Computed values

C9H10As2 (space group P2_1)
functional: GLLB-SC
remark: doubtful
CBM effective mass: 4.29 m_e

InSeI (space group P3m1), on the lattice of InSeBr
functional: r²SCAN+D3(BJ)
CBM effective mass: 0.33 m_e

NaCaIrH6 (space group P4/nmm), biaxial ε_∥ = +1.6%, (001) plane
functional: GGA-PBEsol
CBM effective mass: 0.53 m_e

Cs2YScTe4 (space group P-3m1)
functional: DFT-LDA
CBM effective mass: 0.61 m_e

C6H18Cl4P2Si (space group P2_1/c), at 1 gigapascals
functional: TASK
remark: doubtful
CBM effective mass: 2.35 m_e

Ru4Si3Ge (space group R3)
functional: TASK
remark: doubtful: the gap is so narrow that the bands may be inverted
CBM effective mass: 1.02 m_e

MgGe2I6 (space group C2/m)
functional: DFT-LDA
CBM effective mass: 0.40 m_e

wurtzite GaP (space group P63mc), +2.25% shear strain between [1-100] and [11-20]
functional: GGA-PBEsol
remark: doubtful
CBM effective mass: 0.32 m_e
observed: unstrained GaP (zincblende, F-43m): electron mass = 0.35 m_e

Mg2GeSiN4 (space group I-42m)
functional: DFT-LDA
CBM effective mass: 0.30 m_e

PbCdSe2 (space group I-42d)
functional: DFT-LDA
CBM effective mass: 0.45 m_e

BeCd3Se2Te2 (space group Pmm2)
functional: r²SCAN
CBM effective mass: 0.12 m_e

InAl4P4N (space group Imm2)
functional: r²SCAN
CBM effective mass: 0.40 m_e